Calculated properties

Formula & Case & Theory & Remark & Result \\
\hline
amorphous Si3N4 with 4.3 NH2 and 4.3 NH per nm² & surface N atom (bonded to H and Si, and to Ta of the adsorbate; 1.1 Å below the adsorbate-free surface's top heavy atom) beside intact adsorbed TaCl5, coverage 0.86 per nm² & PBEsol ΔSCF on r2SCAN+rVV10 geometries & its lab check passed, but had no case like this; one small patch, and a learned potential made the glass; the surface is metastable, as it has a lower form; a bond of the surface opens & N 1s core ionization energy (relative to the vacuum level of the surface with no adsorbate, calibrated using one experimental peak) 401.28 eV; E$_B$(N 1s) − E$_B$(substrate N 1s) 0.11 eV \\
pristine TiN(100) & N atom (bonded to 2 C and Zr, and to Ti of the surface; N-C 1.46 Å, N-Zr 2.20 Å, N-surface Ti 2.27 Å) of intact adsorbed ZrCp(NMe2)3, surface concentration Γ = 0.86 nm⁻² & RPBE ΔSCF on r2SCAN+rVV10 geometries & its lab check passed, but had no case like this & N 1s XPS peak position on a Fermi-referenced binding-energy scale calibrated with one measured line 399.25 eV; E$_B$(N 1s) − E$_B$(substrate N 1s) 2.03 eV \\
Ru(0001), with a quarter layer of O in hcp hollows (2×2) & N atom (bonded to 3 Ru of the surface) of adsorbed atomic N, coverage 0.99 per nm² & PBEsol ΔSCF on r2SCAN+rVV10 geometries & - & N 1s XPS peak position on a Fermi-referenced binding-energy scale calibrated with one measured line 397.18 eV \\
amorphous SiO$_2$ with 4.1 Si-CH$_3$ groups/nm² & N atom (in a molecule with no bond to the surface; bonded to C and N) of intact adsorbed 1,2,4-triazole, surface concentration Γ = 0.69 nm⁻² & r2SCAN ΔSCF on r2SCAN+rVV10 geometries & its lab check passed, but had no case like this; one small patch, and a learned potential made the glass & N 1s core ionization energy (relative to the vacuum level of the surface with no adsorbate, calibrated using one experimental peak) 404.08 eV \\
adsorbate-free (111) surface of CoSi$_2$ with Si/Co/Si as its top three atomic layers & N atom (in C8H21N2Si; bonded to H, C and Si) of reacted SiH2(NHtBu)2 (split into C8H21N2Si (on Co and Si) and H (on Co and Si)), surface concentration Γ = 0.91 nm⁻² & r2SCAN ΔSCF on r2SCAN+rVV10 geometries & its lab check passed, but had no case like this; other products may be lower & N 1s XPS peak position on a Fermi-referenced binding-energy scale calibrated with one measured line 397.78 eV \\
amorphous InGaZnO4 with 6.9 OH per nm² & N atom (bonded to 2 C and Sn, and to Ga of the surface; one of 2 alike) of intact adsorbed Sn(NMe2)4, coverage 0.86 per nm² & r2SCAN ΔSCF on r2SCAN+rVV10 geometries & its lab check passed, but had no case like this; one small patch, and a learned potential made the glass; the surface is metastable, as it has a lower form; at best metastable, as a reacted form is lower & N 1s core ionization energy (relative to the vacuum level of the surface with no adsorbate, calibrated using one experimental peak) 403.80 eV \\
bare Mo(110) & N atom (in C2H6N; bonded to 2 C, and to 2 Mo of the surface) of the adsorbed product of the step SiMe3(NMe2) → SiMe3* + NMe2*, coverage 0.89 per nm² & r2SCAN ΔSCF on r2SCAN+rVV10 geometries & its lab check passed, but had no case like this; the product may have lower forms & N 1s XPS peak position on a Fermi-referenced binding-energy scale calibrated with one measured line 398.44 eV \\
hydroxylated monoclinic HfO2(-111), with 2.3 terminal OH and 2.3 bridging OH per nm² & N atom (bonded to 3 C, and to Hf of the surface) of intact adsorbed NEt3, coverage 0.76 per nm² & r2SCAN ΔSCF on r2SCAN+rVV10 geometries & its lab check passed, but had no case like this & N 1s core ionization energy (relative to the vacuum level of the surface with no adsorbate, calibrated using one experimental peak) 404.57 eV \\
AlN(10-10), with one F on each top Al and one H on each top N & surface N atom (bonded to 4 Al; 2.5 Å below the surface's top heavy atom; one of 6 alike) & PBEsol ΔSCF on r2SCAN+rVV10 geometries & its lab check passed, but had no case like this & nitrogen 1s ionisation energy referred to the vacuum level and calibrated against one measured line 403.62 eV; E$_B$(N 1s) − E$_B$(substrate N 1s) 0.11 eV \\